tetragonal Nb₄O₅ (niobium oxide) (space group P4₂/nmc) was studied in r2SCAN, where its elongation of the equilibrium shape equals 1.05, its flatness of the equilibrium shape equals 1, its mean surface energy of the equilibrium shape equals 1.57 J/m², its formation energy of a 5 nm particle equals -2.253 eV per atom and its sphericity of the equilibrium shape equals 0.90.
Within r²SCAN+rVV10, trigonal HgGeTe (space group P3m1) is found to have an elongation of the equilibrium shape of 1, a flatness of the equilibrium shape of 1.07, a mean surface energy of the equilibrium shape of 0.38 J/m², a formation energy of a 5 nm particle of 0.102 eV per atom and a sphericity of the equilibrium shape of 0.97.
Within r²SCAN+rVV10, CeTeCl (space group Pnma) is found to have an elongation of the equilibrium shape of 1.03, a flatness of the equilibrium shape of 1.11, a share of the equilibrium shape on its main form of face of 20 %, a mean surface energy of the equilibrium shape of 0.64 J/m², a formation energy of a 5 nm particle of -2.089 eV per atom and a sphericity of the equilibrium shape of 0.96.
tetragonal NaHf₈Cu₄Si₈As₄Te₂Se₂Cl (space group P4/nmm) was studied in r²SCAN+rVV10, where its elongation of the equilibrium shape equals 1, its share of the equilibrium shape on its main form of face equals 78 % and its mean surface energy of the equilibrium shape equals 0.56 J/m².
trigonal Cs₂RbPd₃In₅ intermetallic (space group P3̄m1) was studied in r²SCAN+rVV10, where its elongation of the equilibrium shape equals 1, its flatness of the equilibrium shape equals 6.24, its share of the equilibrium shape on its main form of face equals 77 %, its mean surface energy of the equilibrium shape equals 0.17 J/m² and its formation energy of a 5 nm particle equals -0.272 eV per atom.
GSO (Gd₂SiO₅) was studied in r2SCAN, where its elongation of the equilibrium shape equals 1.07, its flatness of the equilibrium shape equals 1.16, its share of the equilibrium shape on its main form of face equals 30 %, its mean surface energy of the equilibrium shape equals 0.95 J/m², its formation energy of a 5 nm particle equals -3.464 eV per atom and its sphericity of the equilibrium shape equals 0.87.
Within r2SCAN, BaPt3P2 (space group C2/m) is found to have an elongation of the equilibrium shape of 1.21, a flatness of the equilibrium shape of 1.01, a share of the equilibrium shape on its main form of face of 39 %, a mean surface energy of the equilibrium shape of 0.82 J/m², a formation energy of a 5 nm particle of -0.812 eV per atom and a sphericity of the equilibrium shape of 0.93.
Within r2SCAN, rhombohedral ordered ScTe₀.₅Se₀.₅ (space group R3m) is found to have an elongation of the equilibrium shape of 1, a flatness of the equilibrium shape of 1.06, a share of the equilibrium shape on its main form of face of 76 %, a mean surface energy of the equilibrium shape of 0.65 J/m², a formation energy of a 5 nm particle of -1.441 eV per atom and a sphericity of the equilibrium shape of 0.87.
Within r2SCAN, triclinic AgPdF₆ (silver palladium fluoride) (space group P1̄) is found to have an elongation of the equilibrium shape of 1.15, a flatness of the equilibrium shape of 1.08, a share of the equilibrium shape on its main form of face of 35 %, a mean surface energy of the equilibrium shape of 0.29 J/m², a formation energy of a 5 nm particle of -1.380 eV per atom and a sphericity of the equilibrium shape of 0.80.
Ti7V2Sn2C8 (space group R-3m) was studied in r2SCAN, where its elongation of the equilibrium shape equals 1, its flatness of the equilibrium shape equals 5.32, its share of the equilibrium shape on its main form of face equals 73 %, its mean surface energy of the equilibrium shape equals 0.69 J/m², its formation energy of a 5 nm particle equals -0.668 eV per atom and its sphericity of the equilibrium shape equals 0.58.
Within r2SCAN, orthorhombic Cu₁₈Au₆TlTe (copper gold thallium telluride) (space group Pmmm) is found to have an elongation of the equilibrium shape of 1.01, a share of the equilibrium shape on its main form of face of 73 % and a mean surface energy of the equilibrium shape of 0.51 J/m².
Within r2SCAN, omega-phase Zr is found to have an elongation of the equilibrium shape of 1, a flatness of the equilibrium shape of 1.06, a share of the equilibrium shape on its main form of face of 28 %, a mean surface energy of the equilibrium shape of 1.85 J/m², a formation energy of a 5 nm particle of 0.329 eV per atom and a sphericity of the equilibrium shape of 0.97. Experimentally, Zr (α (hcp), P63/mmc) has a mean surface energy of 1.9 J/m².
Ti24Ge5N21 (space group P3m1) was studied in r2SCAN, where its elongation of the equilibrium shape equals 1, its flatness of the equilibrium shape equals 2.25, its share of the equilibrium shape on its main form of face equals 50 %, its mean surface energy of the equilibrium shape equals 1.64 J/m², its formation energy of a 5 nm particle equals -1.529 eV per atom and its sphericity of the equilibrium shape equals 0.81.
Within r²SCAN+rVV10, tetragonal Hg₂SnGeAs₄ (space group I4̄) is found to have an elongation of the equilibrium shape of 1.01, a flatness of the equilibrium shape of 1, a share of the equilibrium shape on its main form of face of 25 %, a mean surface energy of the equilibrium shape of 0.61 J/m², a formation energy of a 5 nm particle of 0.113 eV per atom and a sphericity of the equilibrium shape of 0.97.
orthorhombic LiTa₂N₃ (lithium tantalum nitride) (space group Pnma) was studied in r2SCAN, where its elongation of the equilibrium shape equals 1.09, its flatness of the equilibrium shape equals 1.05, its share of the equilibrium shape on its main form of face equals 20 %, its mean surface energy of the equilibrium shape equals 2.02 J/m², its formation energy of a 5 nm particle equals -1.189 eV per atom and its sphericity of the equilibrium shape equals 0.95.
monoclinic Sr₃IrO₆ (strontium iridium oxide) (space group P2₁/c) was studied in r²SCAN+rVV10, where its elongation of the equilibrium shape equals 1.02, its share of the equilibrium shape on its main form of face equals 21 %, its mean surface energy of the equilibrium shape equals 1.29 J/m², its formation energy of a 5 nm particle equals -2.196 eV per atom and its sphericity of the equilibrium shape equals 0.95.
monoclinic Al₂₃O₇ (aluminum oxide) (space group C2/m) was studied in r²SCAN+rVV10, where its elongation of the equilibrium shape equals 1.1, its flatness of the equilibrium shape equals 1.27, its share of the equilibrium shape on its main form of face equals 29 %, its mean surface energy of the equilibrium shape equals 1.23 J/m², its formation energy of a 5 nm particle equals -1.084 eV per atom and its sphericity of the equilibrium shape equals 0.89.
Within r2SCAN, anatase (TiO₂) is found to have an elongation of the equilibrium shape of 1.5, a flatness of the equilibrium shape of 1, a share of the equilibrium shape on its main form of face of 92 %, a mean surface energy of the equilibrium shape of 0.71 J/m², a formation energy of a 5 nm particle of -3.256 eV per atom and a sphericity of the equilibrium shape of 0.85. When it is measured, the mean surface energy is 0.7 J/m² (anatase).
orthorhombic Hf₄AlN₂ (hafnium aluminum nitride) (space group Cmcm) was studied in r²SCAN+rVV10, where its elongation of the equilibrium shape equals 1.06, its flatness of the equilibrium shape equals 1, its share of the equilibrium shape on its main form of face equals 36 %, its mean surface energy of the equilibrium shape equals 2.22 J/m², its formation energy of a 5 nm particle equals -1.008 eV per atom and its sphericity of the equilibrium shape equals 0.93.
triclinic KHf₂₀HTe₈ (space group P1) was studied in r²SCAN+rVV10, where its elongation of the equilibrium shape equals 1, its flatness of the equilibrium shape equals 5.58, its share of the equilibrium shape on its main form of face equals 75 %, its mean surface energy of the equilibrium shape equals 0.54 J/m², its formation energy of a 5 nm particle equals -0.336 eV per atom and its sphericity of the equilibrium shape equals 0.58.
orthorhombic NaRuO₃ (sodium ruthenium oxide) (space group Pnma) was studied in r2SCAN, where its elongation of the equilibrium shape equals 1.01, its flatness of the equilibrium shape equals 1.1, its share of the equilibrium shape on its main form of face equals 26 %, its mean surface energy of the equilibrium shape equals 1.07 J/m², its formation energy of a 5 nm particle equals -1.289 eV per atom and its sphericity of the equilibrium shape equals 0.94.
Within r2SCAN, monoclinic Zr₆N₅ (zirconium nitride) (space group C2/m) is found to have an elongation of the equilibrium shape of 1.02, a flatness of the equilibrium shape of 1, a share of the equilibrium shape on its main form of face of 67 %, a mean surface energy of the equilibrium shape of 1.58 J/m², a formation energy of a 5 nm particle of -1.609 eV per atom and a sphericity of the equilibrium shape of 0.81.
Pb8Te (space group I4/mmm) was studied in r²SCAN+rVV10, where its elongation of the equilibrium shape equals 1.05, its flatness of the equilibrium shape equals 1, its mean surface energy of the equilibrium shape equals 0.44 J/m², its formation energy of a 5 nm particle equals 0.091 eV per atom and its sphericity of the equilibrium shape equals 0.98.
tetragonal NaY₃Sc₄Si₃Te (space group P4/nmm) was studied in r2SCAN, where its elongation of the equilibrium shape equals 1, its flatness of the equilibrium shape equals 4.61, its share of the equilibrium shape on its main form of face equals 71 %, its mean surface energy of the equilibrium shape equals 0.47 J/m², its formation energy of a 5 nm particle equals -0.643 eV per atom and its sphericity of the equilibrium shape equals 0.64.